Simulation summary

| Compound | Space group | Theory | Density of states within about 0.2 eV of the Fermi level [states/eV per atom] | Mean Fermi velocity [10⁵ m/s] | Shear modulus (Hill average) [GPa] | Young's modulus (Hill average) [GPa] | Elastic constant C11 [GPa] | Elastic constant C12 [GPa] |
|---|---|---|---|---|---|---|---|---|
| Au2CaBa | Fm-3m, No. 225 | GGA-PBEsol | 0.625 | 5.759 | 11.37 | 31.49 | 69.05 | 33.58 |